With PET-OMat-S (machine-learned potential), we obtain for Br substituting for S (8-fold site) in Rb6HgS4 [P63mc] (1 in 16) a substitution energy of -1.03 eV.

With PBEsol, we obtain for an Al_Cd center (site 1 of 2) in CdSbO₃ [R3] (1 in 8) a mean distance from the doped site to its 6 nearest neighbours of 2.018 Å and a change in volume per atom of -2.841 %.

Calculations on a neutral Rh-on-Ag antisite in Ag2RhCl6 [R-3] (36-atom cell, from the pure elements) with OFR2 (remark: doubtful: it includes the strain energy of another functional's geometry) yield a defect formation energy of -1.02 eV.

Calculations on an Al_Ni center in perovskite potassium trifluoronickelate (1 in 6) with PBEsol (remark: doubtful: the moment doesn't fit the electron count, so bands are partly filled on this k-mesh) yield a net spin moment of the cell of 1.303 μB and a largest spin moment on one atom of 1.470 μB.

Calculations on the (100) facet of Rb₂HgGeSe₄ [I4̄] (15.5 Å film) with HSE06 yield an ionization energy of 5.78 eV.

With rev-vdW-DF2, we obtain for HfNi₂Si₂ [I4/mmm] a density of states within about 0.4 eV of the Fermi level of 0.554 states/eV per atom.

With PBEsol, we obtain for a P_S center (site 1 of 2) in discandium trisulfide [C2/c] (1 in 30) (remark: doubtful: two programs disagree under PBEsol) a largest spin moment on one atom of 0.446 μB.

With r²SCAN+rVV10, we obtain for CaCo6As4 [P-6m2] a density of states within about 0.4 eV of the Fermi level of 0.657 states/eV per atom.

With HSE03+SOC, we obtain for a thin (001)-oriented layer of TiZnBi (about 14 Å thick ({001} on the underlying tetragonal axes), with As for the outermost Bi) a calculated band gap of 0.00 eV.

Calculations on a thin (001)-oriented layer of calcium ruthenium trioxide (about 8 Å thick, with Se for the outermost O) with PBEsol yield a mean distance to the nearest neighbour of 2.075 Å, a height between the outermost atoms of 9.256 Å and a distance from a replaced site to the nearest atom of the rest of the film of 2.341 Å.

With r2SCAN, we obtain for YScSe₂ [R3m] an energy of formation of -1.93 eV/atom.

Calculations on a thin (110)-oriented layer of Hf₃RhCu₂ (about 9 Å thick ({110} on the underlying cubic axes), with Ag for the outermost Cu) with PBEsol yield a density of states within about 0.2 eV of the Fermi level of 0.985 states/eV per atom.